Simulation summary

PBEsol gives a Sn$_{Si}$ center in Fe$_{2}$La$_{2}$GeSi (P4mm) (1 in 4) a density of states within about 0.4 eV of the Fermi level of 0.944 states/eV per atom. r2SCAN+SOC predicts that Ga substituting for Sn (11-fold site) in Sr3Sn5 (Cmcm) (1 in 20) has a density of states within about 0.4 eV of the Fermi level of 0.384 states/eV per atom. r2SCAN+rVV10 gives W substituting for Mo (14-fold site) in Mo5Cr4 (I4/mmm) (6.67% W) a density of states within about 0.4 eV of the Fermi level of 0.679 states/eV per atom. MS-B86bl predicts that a Mo$_{Sn}^{0}$ center in Sn$_{2}$Mo (I4/mcm) (24-atom cell) has a density of states within about 0.4 eV of the Fermi level of 0.575 states/eV per atom. AM05 predicts that Zn$_{3}$Pd$_{2}$ (R$\bar{3}$m) (remark: doubtful) has a density of states within about 0.4 eV of the Fermi level of 0.220 states/eV per atom. v2-sregTM predicts that a N$_{i}^{0}$ center in Ir$_{2}$CaBaN$_{2}$ (P$\bar{4}$m2) (24-atom cell) (remark: doubtful) has a density of states within about 0.4 eV of the Fermi level of 0.331 states/eV per atom. HSE06 predicts that AgMg$_{7}$Si$_{4}$ (Cm) (far pair) has a density of states within about 0.4 eV of the Fermi level of 0.216 states/eV per atom. HSE06 predicts that a Nb$_{Pt}$ center (4-fold site) in Pt$_{2}$Si (P31m) (1 in 18) has a density of states within about 0.4 eV of the Fermi level of 0.218 states/eV per atom.